{"formula": "OH-terminated amorphous HfO2 (6.7 OH nm⁻²)", "case": "reaction Hf(NMe2)4 → HfC8H24N4(H)* (in which the surface's O-H bond parts, with what it took from the surface in brackets; Hf(NMe2)4 = tetrakis(dimethylamido)hafnium), 1.19 nm² of surface per supercell", "xc": "rev-vdW-DF2//r2SCAN+rVV10", "remark": "not checked against measurements; one patch of a glass that a learned potential made", "energy of the adsorbed products relative to the separated reactants [eV]": -2.49}
{"formula": "the reaction SiBr3CH3* → SiBr3* + CH3* on Si-terminated C54-TiSi2(111)", "xc": "rev-vdW-DF2", "remark": "not checked against measurements", "reaction energy relative to isolated adsorbed species, without coadsorbate interactions [eV]": -0.37}
{"formula": "the reaction Al(MeCp)* → Al* + (MeCp)* on Al/Sc-terminated Al3Sc(111)", "xc": "RPBE//rev-vdW-DF2", "remark": "this method puts whole depositions too far uphill", "reaction energy relative to isolated adsorbed species, without coadsorbate interactions [eV]": 0.06}
{"formula": "reaction SiI* + H* → HI* + Si* on Ni/Si-terminated NiSi(010) (axes b < a < c)", "xc": "optB88-vdW//rev-vdW-DF2", "remark": "not checked against measurements", "reaction energy relative to isolated adsorbed species, without coadsorbate interactions [eV]": 1.50}
{"formula": "Al(CH3)F* → Al(CH3)* + F* on Al/Ni-terminated NiAl(110)", "xc": "rev-vdW-DF2", "remark": "this method puts whole depositions too far uphill", "reaction energy relative to isolated adsorbed species, without coadsorbate interactions [eV]": 0.78}
{"formula": "the reaction COOH* → CO* + OH* on Si-terminated MnP-type RhSi(011) (axes b < a < c)", "xc": "RPBE//rev-vdW-DF2", "remark": "not checked against measurements", "reaction energy relative to isolated adsorbed species, without coadsorbate interactions [eV]": -1.02}
{"formula": "Si(100)-(2×1):H with one H per dimer atom", "case": "reaction Si-H* + Ru(tmm)(CO)3 → Si-Ru(CO)3(tmm·H)* (Ru(tmm)(CO)3 = tricarbonyl(trimethylenemethane)ruthenium), 1.18 nm² of surface per supercell", "xc": "ωB97M-V//r2SCAN+rVV10", "remark": "not checked against measurements", "energy of the adsorbed products relative to the separated reactants [eV]": -0.94}
{"formula": "reaction Ni(Cp)* → Ni(cyclo[CCHCHCHCH])* + H* on Ni-terminated δ-Ni2Si(100) (axes b < a < c)", "xc": "r2SCAN+rVV10//rev-vdW-DF2", "remark": "this method puts whole depositions too far uphill", "reaction energy relative to isolated adsorbed species, without coadsorbate interactions [eV]": 0.54}